Simulation summary

| Compound | Symmetry | System | Theory | Result |
|---|---|---|---|---|
| hexagonal MoVS₂Te₂ | No. 187 | - | PBE+D3(BJ) | length of lattice vector a 3.272 angstrom; length of lattice vector c 12.98 angstrom |
| trigonal ordered Si₀.₅Ge₀.₅ | No. 156 | point defect P_Si (next to 3 Ge and 1 Si), 1 out of 12 | DFT-PBE | length of lattice vector a 3.977 angstrom; length of lattice vector c 9.621 angstrom; average distance from the impurity site to the 4 nearest atoms 2.418 angstrom; ΔV_atom/V_atom -0.142 % |